Calculated properties

| Formula | Space group | Method | Result |
|---|---|---|---|
| NbO2Br | Pnma, orthorhombic | r2SCAN+rVV10 | 4d orbital population per Nb atom (occupied states) 2.6; band center ε_4d − E_VBM of occupied Nb states -4.25 eV; 2p orbital population per O atom (occupied states) 4.8; band center ε_2p − E_VBM of occupied O states -3.53 eV; 4p orbital population per Br atom (occupied states) 5.3; band center ε_4p − E_VBM of occupied Br states -1.41 eV |
| Sr3InN | C2/m, monoclinic | r2SCAN+rVV10 | 5s orbital population per In atom (occupied states) 1.5; In 5s-band center vs. EF (occupied states) -5.13 eV; 5p orbital population per In atom (occupied states) 2.9; In 5p-band center vs. EF (occupied states) -1.09 eV; 2p orbital population per N atom (occupied states) 4.8; N 2p-band center vs. EF (occupied states) -1.77 eV |
| KGaBr4 | R3c, rhombohedral | r2SCAN+rVV10 | 3p orbital population per K atom (occupied states) 6.0; band center ε_3p − E_VBM of occupied K states -11.80 eV; 4s orbital population per Ga atom (occupied states) 0.9; band center ε_4s − E_VBM of occupied Ga states -6.77 eV; 4p orbital population per Ga atom (occupied states) 1.6; 4p orbital population per Br atom (occupied states) 5.4 |
| Remeika phase Pr3Rh4Sn13 | - | DFT-r2SCAN | 5d orbital population per Pr atom (occupied states) 2.3; Pr 5d-band center vs. EF (occupied states) -2.81 eV; 4d orbital population per Rh atom (occupied states) 8.5; Rh 4d-band center vs. EF (occupied states) -2.94 eV; 5s orbital population per Sn atom (occupied states) 1.5; Sn 5s-band center vs. EF (occupied states) -7.37 eV |
| CoAsO4 | Imma, orthorhombic | r2SCAN+U | 2p orbital population per O atom (occupied states) 4.8; band center ε_2p − E_VBM of occupied O states -3.23 eV |
| W2CrMn3 | R-3m | DFT-r2SCAN | 5d orbital population per W atom (occupied states) 5.0; W 5d-band center vs. EF (occupied states) -2.72 eV; 3d orbital population per Cr atom (occupied states) 5.2; Cr 3d-band center vs. EF (occupied states) -2.81 eV; 3d orbital population per Mn atom (occupied states) 5.8; Mn 3d-band center vs. EF (occupied states) -2.55 eV |
| Cr(N2H5)2(SO4)2 | P-1, triclinic | r2SCAN+rVV10 | 3d orbital population per Cr atom (occupied states) 4.4; band center ε_3d − E_VBM of occupied Cr states -1.70 eV; 2p orbital population per N atom (occupied states) 3.5; band center ε_2p − E_VBM of occupied N states -9.22 eV; 1s orbital population per H atom (occupied states) 0.4; band center ε_1s − E_VBM of occupied H states -9.86 eV |
| MgAs2I8 | P-1 | r2SCAN+rVV10 | 4s orbital population per As atom (occupied states) 1.9; band center ε_4s − E_VBM of occupied As states -10.19 eV; 4p orbital population per As atom (occupied states) 2.8; 5p orbital population per I atom (occupied states) 5.2; band center ε_5p − E_VBM of occupied I states -1.62 eV |
| La6As2P3Se | C2/m, monoclinic | r2SCAN+rVV10 | 5d orbital population per La atom (occupied states) 1.9; 4f orbital population per La atom (occupied states) 0.2; La 4f-band center vs. EF (occupied states) -2.01 eV; 4s orbital population per As atom (occupied states) 1.5; As 4s-band center vs. EF (occupied states) -10.14 eV; 4p orbital population per As atom (occupied states) 3.8 |
| FeCo3B4 | Pm, monoclinic | DFT-r2SCAN | 3d orbital population per Fe atom (occupied states) 6.8; Fe 3d-band center vs. EF (occupied states) -2.72 eV; 3d orbital population per Co atom (occupied states) 7.8; Co 3d-band center vs. EF (occupied states) -2.32 eV; 2p orbital population per B atom (occupied states) 2.6; B 2p-band center vs. EF (occupied states) -5.71 eV |
| NiSnSe4 | Imma, orthorhombic | DFT-r2SCAN | 3d orbital population per Ni atom (occupied states) 8.6; Ni 3d-band center vs. EF (occupied states) -2.78 eV; 5s orbital population per Sn atom (occupied states) 1.3; Sn 5s-band center vs. EF (occupied states) -7.87 eV; 5p orbital population per Sn atom (occupied states) 2.1; 4p orbital population per Se atom (occupied states) 4.4 |
| Cu2Sb3 | R-3c, rhombohedral | DFT-r2SCAN | 3d orbital population per Cu atom (occupied states) 9.7; Cu 3d-band center vs. EF (occupied states) -3.75 eV; 5s orbital population per Sb atom (occupied states) 1.8; Sb 5s-band center vs. EF (occupied states) -9.29 eV; 5p orbital population per Sb atom (occupied states) 3.4; Sb 5p-band center vs. EF (occupied states) -3.32 eV |
| Cs2BaCd2O4 | C2/m, monoclinic | DFT-r2SCAN | 5p orbital population per Cs atom (occupied states) 5.9; band center ε_5p − E_VBM of occupied Cs states -7.93 eV; 5p orbital population per Ba atom (occupied states) 5.9; band center ε_5p − E_VBM of occupied Ba states -10.69 eV; 4d orbital population per Cd atom (occupied states) 9.9; band center ε_4d − E_VBM of occupied Cd states -6.92 eV |
| Ta6VPt | Pm-3, cubic | DFT-r2SCAN | 5d orbital population per Ta atom (occupied states) 4.0; Ta 5d-band center vs. EF (occupied states) -2.12 eV; 3d orbital population per V atom (occupied states) 3.8; V 3d-band center vs. EF (occupied states) -1.35 eV; 5d orbital population per Pt atom (occupied states) 8.7; Pt 5d-band center vs. EF (occupied states) -4.51 eV |
| Fe3Co | P4/mmm, tetragonal | DFT-r2SCAN | 3d orbital population per Fe atom (occupied states) 6.8; Fe 3d-band center vs. EF (occupied states) -2.54 eV; 3d orbital population per Co atom (occupied states) 7.8; Co 3d-band center vs. EF (occupied states) -2.58 eV |
| SrY3Fe | Pm-3m | DFT-r2SCAN | 4d orbital population per Y atom (occupied states) 2.1; Y 4d-band center vs. EF (occupied states) -1.28 eV; 3d orbital population per Fe atom (occupied states) 7.0; Fe 3d-band center vs. EF (occupied states) -1.65 eV |